First-principles data

a 4-atom Ir cluster on β-Si3N4(10-10) with 4.5 NH2 and 4.5 NH per nm², unreacted with the surface
functional: r²SCAN+rVV10
remark: this method missed its lab check; may include a change of the surface itself; an atom lies within the surface; a lower flat form between the capping groups may have been missed; rests on an intact structure that is metastable against reacting with the surface
energy of the heaped or upright form less the flat-lying form: 0.04 eV